Calculated properties

1. HfZrSi2Se8 [I-4]: DFT-r2SCAN excess enthalpy over a mechanical mixture of I41/a ZrSiSe4 and I41/a HfSiSe4 0.308 meV per atom